Calculated properties

Crystal	Symmetry	Case	Functional	Remark	Result	experiment
SnGeSb2	#160	(11-20) slab, film thickness 7.3 Å	LDA	doubtful	work function Φ 4.67 eV	-
titanium monophosphide	#194	(11-20) slab, film thickness 8.6 Å	PBEsol	-	average nearest-neighbour interatomic distance 2.374 Å; film thickness measured between the outermost atomic centers 7.332 Å; smallest interatomic separation 2.312 Å	-
CuZrSiAs	#129	P replacing As, 1 out of 8	PBEsol	-	density of electronic states g(E) within roughly 0.4 eV on either side of the Fermi level 0.191 states/eV per atom	-
In2TeSe	#8	-	r2SCAN+D3(BJ)	-	atomic volume 32.9 Å³ per atom	-
HfZrS4	P-3m1	Ti substituting for Zr, 1 in 9	HSE06	-	calculated largest gap near EF 1.424 eV; calculated E_LUMO − E_HOMO 1.424 eV	-
InSc4N5	#139	(110) slab, film thickness 4.5 Å	r2SCAN+D3(BJ)-ATM	-	electron affinity 2.33 eV	-
Al2SeS	#156	two-dimensional (2D) nanosheet, thickness of 2 layers	HSE06@PBE	-	calculated Eg^dir 3.330 eV	-
Ga4Cu3Ba	#123	neutral missing Cu atom (8-fold site), 32-atom simulation cell	PBE	-	mean radial shift ⟨Δr⟩ of the defect's first neighbours (negative if inward) -0.112 Å; largest atomic shift in the host crystal 0.112 Å	-
SnGeBi2Sb2Se8	-	two-dimensional (2D) nanosheet	PBE+D3(BJ)	doubtful: it includes the strain energy of another functional's geometry	mixing energy relative to isostructural SnGeBi4Se8 and SnGeSb4Se8 sheets 1.388 meV per atom	-
TiZrSr2O6	#225	-	PBE0	-	calculated E_gap 4.72 eV	-
Sn2S3Se	#12	-	HSE06@PBE	-	calculated E_gap 1.83 eV	-
TaNbC2	P-6m2	-	PBE	-	density of electronic states g(E) within roughly 0.4 eV on either side of the Fermi level 0.758 states/eV per atom	-
LiC6	#191	(10-10) slab, film thickness 11.2 Å	PBEsol	-	average nearest-neighbour interatomic distance 1.512 Å; film thickness measured between the outermost atomic centers 9.832 Å; smallest interatomic separation 1.294 Å	-
α-lanthanum disulfide	#14	Sb replacing S (next to 5 La), 1 out of 16	WC	doubtful: it includes the strain energy of another functional's geometry	ΔE_sub 3.95 eV	-
AuPd	#166	Hg replacing Au, 1 out of 16	PBE	-	density of electronic states g(E) within roughly 0.4 eV on either side of the Fermi level 0.568 states/eV per atom	-
RhRu	#166	(11-20) slab, film thickness 6.7 Å	revPBE	-	density of electronic states g(E) within roughly 0.2 eV on either side of the Fermi level 1.491 states/eV per atom	-
ZnCs3Br5	#140	Al replacing Zn, 1 out of 4	LDA	-	total magnetization of the cell 0.999 Bohr magnetons; largest single-site spin moment (m_max) 0.351 Bohr magnetons	-
MoWSTe3	#8	two-dimensional (2D) nanosheet, thickness of 3 layers	vdW-DF-cx	doubtful	electron affinity 4.81 eV	-
Sn3GeO4	#4	two-dimensional (2D) nanosheet, 1-layer slab	rev-vdW-DF2	-	calculated E_gap 2.29 eV	-
spinel Rh2MnO4	-	-	PBE	not the ground state	ρ 6.617 g/cm3; average nearest-neighbour interatomic distance 2.059 Å; lattice parameter a 8.671 Å; average distance from Mn to its 4 nearest neighbors 2.054 Å	a = 8.613 Å (spinel)
GeSn5N8	#216	neutral missing N atom (next to 1 Ge and 3 Sn), 28-atom simulation cell	PBEsol	-	mean radial shift ⟨Δr⟩ of the defect's first neighbours (negative if inward) 0.016 Å; largest atomic shift in the host crystal 0.095 Å	-
NbHfC2	#156	P replacing C, 1 out of 18	PBE	-	lattice parameter a 3.243 Å; unit-cell edge length c 5.330 Å; average distance from the dopant site to its 8 nearest neighbors 2.461 Å; relative change in volume per atom 2.507 %	-
In6Au4Rb	#187	neutral Au-on-In antisite (11-fold site), 33-atom cell, μi = μi(pure element)	optB88-vdW	doubtful: it includes the strain energy of another functional's geometry	ΔEf 0.14 eV	-
Zn5S4Te	#119	(100) slab, film thickness 5.9 Å	r²SCAN	-	surface energy γ 0.49 J/m2	-